Simulation summary

Calculations on H2O2 adsorbed on GaN(0001), with OH on three in four of the top Ga atoms and H2O on the rest (coverage 0.95 per nm², intact) with r2SCAN+rVV10 (remark: the slab has an unscreened polarization field; the surface is metastable, as it has a lower form; at best metastable, as a reacted form is lower in r2SCAN+rVV10) yield a shortest O-H···O hydrogen bond length, from surface H to acceptor O of 1.39 Å, a largest change in O-H bond length on adsorption of 0.052 Å and a maximum change in O–O bond length upon adsorption of 0.001 Å.